## Al2Se3 (space group Cmc21)
DD-r2SCANH results
theoretical band gap: 3.2 eV
experimental value: Al2Se3 (α): band gap 3.1 eV

## rhombohedral Ba3O9Sc4 (space group R-3m)
DFT-r2SCAN results
volume: 14 Å³ per atom

## orthorhombic As2Nb3P (space group Imm2), (010) facet, 15.2 Å film
DFT-r2SCAN results
theoretical band gap: 0.0 eV

## orthorhombic MgP2 (space group Pna21)
RS-DDH results
theoretical widest gap near the Fermi level: 2.174 eV
theoretical gap between filled and empty levels: 2.174 eV

## tetragonal CaIrSn (space group P4/nmm), (100) facet, 11.0 Å film
WC results
density of states within about 0.2 eV of the Fermi level: 0.587 states/eV per atom

## tetragonal Rh4Y3Zr (space group P4/mmm), strontium substitutional on yttrium (Sr_Y) (14-fold site), 1 in 12
r2SCAN+rVV10+SOC results
substitution energy: 1.5 eV

## Hf2Pt2Se5Te3 (space group Pm), As substituting for Se (site 3 of 5), 1 in 10
PET-OMat-S (machine-learned potential) results
remark: doubtful: it includes the strain energy of another functional's geometry
substitution energy: 1.4 eV

## orthorhombic RhRu3 (space group Imm2), (100) facet, 6.7 Å film
DFT-r2SCAN results
work function: 4.5 eV

## orthorhombic Ge2STe (space group Pmc21), isolated sheet, 2 layers
optB88-vdW results
remark: doubtful
electron affinity: 3.6 eV

## NbCo2Cu (space group Fm-3m), (110) surface, 6.1 Å film
vdW-DF2 results
work function: 4.5 eV

## rhombohedral MoTa7 (space group R-3m), (11-20) facet, 6.9 Å film
DFT-HSE06 results
remark: doubtful: it includes the strain energy of another functional's geometry
surface energy: 2.7 J/m²

## cubic Fe3Ge (space group Pm-3m)
PBEsol+DMFT results
largest lasting moment of a d shell in the paramagnet: 1.515 μB
largest instantaneous moment of a d shell: 2.180 μB
mass enhancement of the quasiparticles: 3.903